DFT results

| Crystal | Symmetry | Case | Functional | Remark | Result |
|---|---|---|---|---|---|
| Ga₂B₂P₃Sb | R3m | - | PET-MAD-S 1.6 (machine-learned potential) | - | volume 17.4 Å³ per atom |
| AgMnI4 | C2 | - | MACE-MPA-0 (machine-learned potential) | not the ground state | ΔE_f -0.47 eV per atom |
| Li₂MnCl₄ | I-42m | spin-parallel state | hybrid DFT (HSE06) | - | total magnetic moment per atom 0.71 μB per atom |
| ordered Sn₀.₇₅Ge₀.₂₅O₂ | Immm | -2.4% (001) biaxial strain | B3PW91 | - | calculated VBM–CBM gap 3.72 eV |
| SnMoSe₃Te | Pm | - | DFT (LDA) | - | mean density of states in a window of roughly ±0.2 eV centred on E_F 0.588 states/eV per atom |
| V₂OH₂F₂ | C2/c | applied [010]–[001] shear of +2.4% | optB88-vdW | - | average electron effective mass 2.34 m₀ |
| ordered W₀.₇₅Mo₀.₂₅O₃ | I4mm | uniaxial strain ε = +1.2% along [100] | hybrid DFT (HSE06) | - | calculated VBM–CBM gap 1.44 eV |
| Sr₂Pt₃LiSb₄ | P-4m2 | - | HISS+SOC | - | calculated VBM–CBM gap 0.00 eV |